Computed values

With AM05, we obtain for NaAs [P4/mmm] (remark: doubtful) a Fermi-surface average of vF of 9.839 10⁵ m/s.

Calculations on PbSnHfZrO6 [F-43m] with DFT-PBEsol yield an electron effective mass of 0.25 m₀.

With DFT-PBEsol, we obtain for HfZr3CN3 [R3m] (+1.5% axial strain in the [1-100] direction) an electronic density of states near the Fermi level (within about 0.2 eV) of 0.305 states/eV per atom, an elastic strain energy of 3.047 meV/atom and a stress along the uniaxial loading direction (positive for tension) of 5.549 GPa.

With PET-OMat-S (machine-learned potential), we obtain for La2ScTiO6 [Pm] a bulk modulus B of 91 GPa.

Calculations on MoWO6 [P4mm] (-1.6% (001) biaxial strain) with DFT-PBE (remark: doubtful) yield an elastic strain energy of 8.462 meV/atom.

Calculations on a sheet of Ga2SbAsSe3Te3 with DFT-PBEsol (remark: doubtful) yield a CBM depth below vacuum of 5.18 eV.

Calculations on Ag6InSn [P4/mmm] with DFT-PBE yield a ΔEf of -0.02 eV atom⁻¹.

With DFT (r2SCAN), we obtain for Ti2Sn3O10 [Cmmm] a mean atomic volume of 11.4 A^3/atom.

Calculations on Zr5Te2Se2 [C2/m] (-1% biaxial strain in the (100) plane) with DFT (LDA) yield a unit cell dimension a of 14.73 Å, a unit cell dimension b of 3.656 Å, a c of 9.991 Å, a crystal density of 7.287 g/cc, an average nearest-neighbor distance ⟨dNN⟩ of 2.764 Å and a shortest Se–neighbor distance in the first coordination shell of 2.702 Å.

With DFT-PBE, we obtain for LaCuTi2O6 [P4/mmm] a ΔEf of -2.63 eV atom⁻¹.

With hybrid DFT (HSE06), we obtain for La2ZrN2S2 [P-6m2] a calculated lowest direct bandgap of 1.144 eV.

Calculations on PbSb2O6-type CaSb2O6 [P-31m] (+2.25% strain along [1-100], no Poisson relaxation) with DFT-PBEsol yield a lowest ω_opt(Γ) (< 0 if imaginary) of 138.0 cm^-1, an average electronic part of the relative permittivity of 3.649 and a long-wavelength index of refraction (isotropic average) of 1.910.

With rVV10, we obtain for α-BeCl2 ((001) plane strained biaxially by +3.6%, remaining dimensions unchanged) an electron effective mass of 0.43 m₀.

With DFT (r2SCAN), we obtain for Ti3MoSi2C6 [C2] (+2% (001) biaxial strain) a maximum first-shell bond length around molybdenum of 2.008 Å and an εzz (z normal to the (001) plane) of -2.402 %.

Calculations on Li2Cr3TeO8 [R-3m] with DFT-PBE yield a largest local spin magnetic moment μ_spin of 2.938 Bohr magnetons.

Calculations on SnSi3 [P-3m1] (in the GeSi3 lattice) with SCAN yield an electronic density of states near the Fermi level (within about 0.2 eV) of 0.079 states/eV per atom.

With DFT-PBE, we obtain for HfGe2SiO8 [Pmmm] an electron effective mass of 0.30 m₀.

Calculations on zinc-blende ZnSe [F-43m] with DFT-PBE yield a calculated band gap of 1.16 eV. As measured, ZnSe (F-43m) has a band gap of 2.67 eV (zincblende).

Calculations on HfZr3O8 [Pmm2] with DFT-PBEsol yield a calculated band gap of 4.09 eV.

Calculations on MoAl4 [Immm] (2 GPa) with DFT-PBEsol yield a mean atomic volume of 17.2 A^3/atom.

Calculations on HgZnTe2 [P-4m2] with PET-OMat-S (machine-learned potential) yield a lowest ω_opt(Γ) (< 0 if imaginary) of 31.85 cm^-1.

With WC, we obtain for BaSrTi2O6 [Cm] ([100]–[010] shear strain: +1.5%) an electron effective mass of 0.61 m₀.

Calculations on B2 RhAl [Pm-3m] (at 3 GPa) with DFT (r2SCAN) yield a mean atomic volume of 13.0 A^3/atom.

Calculations on SnGeSSe [Pmc2_1] (+0.5% axial strain in the [001] direction) with rev-vdW-DF2 yield a unit cell dimension a of 3.954 Å, a unit cell dimension b of 4.322 Å, a c of 11.25 Å, a crystal density of 5.224 g/cc, an average nearest-neighbor distance ⟨dNN⟩ of 2.532 Å and a shortest Sn–neighbor distance in the first coordination shell of 2.696 Å.